Simulation summary

[WC] cubic PbVO3 (Pm-3m) (remark: doubtful: the k-mesh, or the interpolation on it, may be too coarse): magnetic moment per atom = 0.08 μB/atom
[r2SCAN] MoRaF6 (R-3m, No. 166): magnetic moment per atom = 0.25 μB/atom
[HSE12s] CoPtFeMn (Imm2, No. 44), -3.6% uniaxial strain along [100] (remark: doubtful: it relaxed to a cell whose proportions differ from the given one's by over 8%): magnetic moment per atom = 0.00 μB/atom
[r2SCAN] FeNiF6 (R-3), on the lattice of FePdF6 (remark: doubtful: the cells may be in different spin or electronic states, so their differences needn't come from the stated change): magnetic moment per atom = 0.75 μB/atom
[r2SCAN+rVV10] Ni3Pt4Ir (I4/mmm, No. 139): magnetic moment per atom = 0.47 μB/atom
[r2SCAN+D3(BJ)] C10H8Cl2CuI2N2 (P-1, No. 2), +1.5% uniaxial strain along [100], other dimensions held: magnetic moment per atom = 0.04 μB/atom
[r2SCAN] NiSr2O3Br (P4/nmm, No. 129): magnetic moment per atom = 0.14 μB/atom
[r2SCAN] NbFeIr2 (P4/mmm): magnetic moment per atom = 0.63 μB/atom
[PBEsol+SOC] InMnGe (I4mm, No. 107): magnetic moment per atom = 0.90 μB/atom
[rev-vdW-DF2] KMnAs (P4/nmm), on the lattice of BaMnAs: magnetic moment per atom = 0.64 μB/atom
[PBEsol] Mn3LaO4 (Pm-3n, No. 223): magnetic moment per atom = 1.18 μB/atom
[PBEsol] Au5CrAs (P4/mmm, No. 123) (remark: not the ground state): magnetic moment per atom = 0.58 μB/atom